Simulation summary

| Compound | Case | Functional | Remark | Distance from Al to its nearest bonded C neighbour [Å] | Longest Al–C bond length [Å] | Shortest adsorbate–surface Al–O distance [Å] | Al-O bond length to surface (max) [Å] | Vertical distance above the highest heavy atom of the adsorbate-free surface [Å] |
|---|---|---|---|---|---|---|---|---|
| α-quartz SiO₂(0001) with a geminal silanol density of 9.7 nm⁻² | Al atom (in C2H6Al; bonded to 2 C, and to 2 O of the surface) of the adsorbed product of the step O-H* + AlMe3 → O-AlMe2* + CH4, coverage = 0.70/nm2 | r²SCAN+rVV10 | the product may have lower forms | 1.95 | 1.96 | 1.77 | 1.93 | 1.0 |